unsupported 6-cation-layer (100) slab cleaved from ferroelectric o-ZrO2 (Pca21), polar axis c, with 1 × (O replaced by 2 F) on each face per 26 Å² cell | one-shot HSE06 on r2SCAN+rVV10 orbitals and geometries (remark: this method missed its lab check; the k-mesh can miss a band edge) | ionisation energy (from the bulk band edge, mean of both faces): 8.93 eV